Calculated properties

We ran DFT (PBEsol) on AuAg2Pt3Mg6Ba3 in Fmm2 (+3% isotropic strain within the (010) plane) (remark: doubtful: the average over energy may be far from the value at the Fermi level itself, and can even change the other way) and found that its near-Fermi-level density of states (DOS, window half-width ≈ 0.4 eV) is 0.435 states/eV per atom. When Sr2Ba2Se3Te in I4/mmm is calculated with DFT (r2SCAN), the cell volume per atom is 35.9 Å³/atom. We ran DFT (PBEsol) on Ga2AgSc2 in P4/mbm and found that its elastic stiffness coefficient c33 is 120.2 GPa, its elastic stiffness coefficient c44 is 75.29 GPa, its Hill-averaged Poisson ratio is 0.247, its polycrystalline P-wave velocity is 5.229 km s⁻¹, its vt (polycrystal) is 3.029 km s⁻¹ and its θD from the mean sound velocity is 379.5 K. When Ga2Zn2YLa in P-3m1 is calculated with DFT (LDA) (remark: doubtful: it includes the strain energy of another functional's geometry), the formation energy from the elements is -0.57 eV atom⁻¹.